The (11-20) face of Pb$_2$CGe (R3m, rhombohedral) (6.6 Å slab) was studied in r²SCAN+SOC (remark: doubtful), where its near-Fermi-level density of states (DOS, window half-width ≈ 0.2 eV) equals 0.416 states/eV per atom.
Within DFT (PBEsol), a (111) thin film of Ag$_3$Au (thickness ≈ 9 Å, Al substituted for the outermost Au) (remark: doubtful) is found to have a near-Fermi-level density of states (DOS, window half-width ≈ 0.2 eV) of 0.369 states/eV per atom.
The (001) face of TiVSi$_4$ (P2/c, monoclinic) (6.1 Å slab) was studied in r²SCAN+rVV10, where its near-Fermi-level density of states (DOS, window half-width ≈ 0.2 eV) equals 0.502 states/eV per atom, its degree of spin polarisation around E$_F$ equals 20.91 % and its largest local spin magnetic moment μ$_{spin}$ equals 1.579 Bohr magnetons.
Within DFT (LDA), Fe2CoNi (P4/mmm) is found to have a near-Fermi-level density of states (DOS, window half-width ≈ 0.2 eV) of 1.599 states/eV per atom, a Fermi-surface average of v$_F$ of 2.110 10⁵ m/s, a degree of spin polarisation around E$_F$ of 36.50 % and a largest local spin magnetic moment μ$_{spin}$ of 1.735 Bohr magnetons.
Within PBE+D2, CdNiTiTe$_4$ (R3m, rhombohedral) is found to have a near-Fermi-level density of states (DOS, window half-width ≈ 0.2 eV) of 0.766 states/eV per atom.
The (010) surface of Ta2NbC3 (Immm) (8.9 Å film) was studied in DFT (PBEsol) (remark: doubtful), where its near-Fermi-level density of states (DOS, window half-width ≈ 0.2 eV) equals 0.295 states/eV per atom.
Within DFT (LDA), the (110) face of PtNiSi (F-43m, cubic) (5.8 Å slab) (remark: doubtful) is found to have a near-Fermi-level density of states (DOS, window half-width ≈ 0.2 eV) of 0.264 states/eV per atom.
A (111) thin film of Mg$_3$Sc (ca. 8 Å thick) was studied in DFT (PBEsol), where its near-Fermi-level density of states (DOS, window half-width ≈ 0.2 eV) equals 1.000 states/eV per atom.
The (311) face of Rh (11.4 Å slab) was studied in LDA (VWN), where its near-Fermi-level density of states (DOS, window half-width ≈ 0.2 eV) equals 1.550 states/eV per atom.
The (100) surface of ZrMoIr2Si2 (Pmn21) (3.8 Å film) was studied in DFT (r2SCAN), where its near-Fermi-level density of states (DOS, window half-width ≈ 0.2 eV) equals 0.733 states/eV per atom.
ZrTiN$_2$ (P4/mmm, tetragonal) was studied in DFT (PBEsol), where its near-Fermi-level density of states (DOS, window half-width ≈ 0.2 eV) equals 0.416 states/eV per atom and its Fermi-surface average of v$_F$ equals 7.358 10⁵ m/s.
The (100) face of Li$_2$Sn$_5$ (P4/mbm, tetragonal) (5.1 Å slab) was studied in vdW-DF-cx, where its near-Fermi-level density of states (DOS, window half-width ≈ 0.2 eV) equals 0.416 states/eV per atom.
Within PBE+D3, LiAuCuIn (F-43m, cubic) is found to have a near-Fermi-level density of states (DOS, window half-width ≈ 0.2 eV) of 0.258 states/eV per atom and a Fermi-surface average of v$_F$ of 12.39 10⁵ m/s.
The (001) face of cubic PdSe$_2$ (6.2 Å slab) was studied in DFT (PBEsol) (remark: doubtful), where its near-Fermi-level density of states (DOS, window half-width ≈ 0.2 eV) equals 0.301 states/eV per atom.
The (10-10) face of CoSe (P6$_3$/mmc, hexagonal) (12.3 Å slab) was studied in DFT (PBE), where its near-Fermi-level density of states (DOS, window half-width ≈ 0.2 eV) equals 0.888 states/eV per atom.
Within optB88-vdW, SnSiGe$_2$ (R3m, rhombohedral) is found to have a near-Fermi-level density of states (DOS, window half-width ≈ 0.2 eV) of 0.043 states/eV per atom.
Within DFT (PBEsol), the (001) face of TaSb$_2$ (C2/m, monoclinic) (7.1 Å slab) is found to have a near-Fermi-level density of states (DOS, window half-width ≈ 0.2 eV) of 0.674 states/eV per atom.
Within DFT (PBE), Ta$_2$NbN$_3$ (P-62m, hexagonal) is found to have a near-Fermi-level density of states (DOS, window half-width ≈ 0.2 eV) of 0.121 states/eV per atom.
Within RPBE, the (001) face of LaMnSi$_2$ (Cmcm, orthorhombic) (6.0 Å slab) is found to have a near-Fermi-level density of states (DOS, window half-width ≈ 0.2 eV) of 0.496 states/eV per atom, a degree of spin polarisation around E$_F$ of -31.13 % and a largest local spin magnetic moment μ$_{spin}$ of 3.135 Bohr magnetons.
Within DFT (LDA), the (100) face of C49 TiSi$_2$ (Cmcm, orthorhombic) (5.3 Å slab) is found to have a near-Fermi-level density of states (DOS, window half-width ≈ 0.2 eV) of 0.846 states/eV per atom.
FeCo$_2$Ni$_2$ (C2/m, monoclinic) was studied in DFT (PBEsol), where its near-Fermi-level density of states (DOS, window half-width ≈ 0.2 eV) equals 1.039 states/eV per atom, its degree of spin polarisation around E$_F$ equals -67.68 % and its largest local spin magnetic moment μ$_{spin}$ equals 2.505 Bohr magnetons.
Within DFT (LDA), the (10-10) surface of TiMoN2 (P-3m1) (7.4 Å film) is found to have a near-Fermi-level density of states (DOS, window half-width ≈ 0.2 eV) of 0.579 states/eV per atom.
LaNi$_2$P$_2$ (I4/mmm, tetragonal) was studied in DFT (PBE), where its near-Fermi-level density of states (DOS, window half-width ≈ 0.2 eV) equals 0.388 states/eV per atom.
Within DFT (LDA), delta′-NbN (P6$_3$/mmc, hexagonal) is found to have a near-Fermi-level density of states (DOS, window half-width ≈ 0.2 eV) of 0.321 states/eV per atom and a Fermi-surface average of v$_F$ of 4.085 10⁵ m/s.
A (111) thin film of IrSi$_2$ (ca. 10 Å thick) was studied in DFT (PBEsol), where its near-Fermi-level density of states (DOS, window half-width ≈ 0.2 eV) equals 0.598 states/eV per atom.
Within vdW-DF-C09, the (110) face of InGaSe$_2$ (P4/mmm, tetragonal) (11.5 Å slab) is found to have a near-Fermi-level density of states (DOS, window half-width ≈ 0.2 eV) of 0.399 states/eV per atom.
Within DFT (PBE), TiPtSiGe (Pmc2$_1$, orthorhombic) is found to have a near-Fermi-level density of states (DOS, window half-width ≈ 0.2 eV) of 0.621 states/eV per atom.
Within DFT (PBE), the (10-10) face of PtTe$_2$ (P-3m1, trigonal) (7.0 Å slab) is found to have a near-Fermi-level density of states (DOS, window half-width ≈ 0.2 eV) of 0.222 states/eV per atom.
A (001) film of PtAl (about 10 Å thick) was studied in WC, where its near-Fermi-level density of states (DOS, window half-width ≈ 0.2 eV) equals 0.297 states/eV per atom.
Fe$_5$CoNi$_4$ (P2/m, monoclinic) was studied in WC, where its near-Fermi-level density of states (DOS, window half-width ≈ 0.2 eV) equals 0.745 states/eV per atom, its degree of spin polarisation around E$_F$ equals -42.74 % and its largest local spin magnetic moment μ$_{spin}$ equals 2.618 Bohr magnetons.
The (110) face of SrZn$_2$Ag (P4/mmm, tetragonal) (7.3 Å slab) was studied in PBE+D3, where its near-Fermi-level density of states (DOS, window half-width ≈ 0.2 eV) equals 0.571 states/eV per atom.
Within DFT (PBE), WMoN$_2$ (P6$_3$/mmc, hexagonal) is found to have a near-Fermi-level density of states (DOS, window half-width ≈ 0.2 eV) of 0.334 states/eV per atom.